formula & space group & functional & formation energy [eV per atom] \\
\hline
F8 O10 Rh1 Ta5 & P1̄ & r²SCAN+rVV10 & -3.0 \\
Bi4 Cl2 O4 Te1 & I4/mmm & r²SCAN & -1.2 \\